Crystal & Space group & Case & Theory & Remark & Result \\
\hline
BN & F-43m & Zn on B's site, charge 0, spin 1/2, about C3v symmetry, nucleus: N with 4 B at 1.55 to 1.57 Å, 5.36 Å from the atom with the most spin, mean of 3 alike & r2SCAN on HSE06 geometries & in a test radical the isotropic part was over 25% off the all-electron value & a$_{iso}$(¹⁴N) 1.71 MHz; ¹⁴N anisotropic hyperfine constant b (A∥ = a + 2b) 0.96 MHz \\
wurtzite AlN & P6$_{3}$mc & $\mathrm{Ti_{Al}}$-$\mathrm{Li_{Al}}$ pair, charge 0, spin 1/2, about Cs symmetry, nucleus: N with 4 Al at 1.89 to 1.91 Å, 2.88 Å from the atom with the most spin, mean of 2 alike & DD-PBE0 on HSE06 geometries & - & a$_{iso}$(¹⁴N) 3.52 MHz; ¹⁴N anisotropic hyperfine constant b (A∥ = a + 2b) 2.48 MHz; ¹⁴N quadrupole coupling constant e²qQ/h 0.20 MHz; ∫(ρ↑ − ρ↓) dV over the atom's Voronoi cell 0.043 electrons \\
beta-Si$_{3}$N$_{4}$ & - & point defect $\mathrm{Hg_{Si}}$, charge 0, spin 1, about Cs symmetry, nucleus: N with 2 Si at 1.73 Å and 1 Hg at 2.16 Å, with the most spin & HSE & - & a$_{iso}$(¹⁴N) 13.6 MHz; ¹⁴N anisotropic hyperfine constant b (A∥ = a + 2b) 17.9 MHz; ¹⁴N quadrupole coupling constant e²qQ/h 4.39 MHz; asymmetry parameter η 0.47; ∫(ρ↑ − ρ↓) dV over the atom's Voronoi cell 0.738 electrons; spin-up minus spin-down s occupation in the atom's PAW sphere 0.019 electrons \\
wurtzite GaN & - & $\mathrm{F_{N}}$-$\mathrm{Cd_{Ga}}$ pair, charge 0, spin 1/2, about C1 symmetry, nucleus: N with 4 Ga at 1.95 to 1.96 Å, 1.96 Å from the atom with the most spin & r2SCAN on HSE06 geometries & this charge is never the stable one; in a test radical the isotropic part was over 25% off the all-electron value & a$_{iso}$(¹⁴N) 13.2 MHz; ¹⁴N anisotropic hyperfine constant b (A∥ = a + 2b) 1.49 MHz \\
rutile SnO$_{2}$ & P4$_{2}$/mnm & $\mathrm{Zn_{Sn}}$-$\mathrm{N_{O}}$ pair, charge -2, spin 1/2, about C2v symmetry, nucleus: N with 1 Zn at 2.06 Å and 2 Sn at 2.08 Å, part of the defect and with the most spin & PBEsol on HSE06 geometries & - & a$_{iso}$(¹⁴N) 20.6 MHz; ¹⁴N anisotropic hyperfine constant b (A∥ = a + 2b) 38.4 MHz; ¹⁴N quadrupole coupling constant e²qQ/h 3.75 MHz; ∫(ρ↑ − ρ↓) dV over the atom's Voronoi cell 0.885 electrons \\
sinoite (Si$_{2}$N$_{2}$O) & - & $\mathrm{N_{O}}$-$\mathrm{F_{O}}$ pair, charge +1, spin 1/2, about Cs symmetry, nucleus: N with 3 Si at 1.72 to 1.73 Å, 2.76 Å from the atom with the most spin, mean of 2 alike & DD-PBE0 on HSE06 geometries & - & a$_{iso}$(¹⁴N) 2.21 MHz; ¹⁴N anisotropic hyperfine constant b (A∥ = a + 2b) 1.77 MHz; ¹⁴N quadrupole coupling constant e²qQ/h -2.11 MHz; ∫(ρ↑ − ρ↓) dV over the atom's Voronoi cell 0.027 electrons \\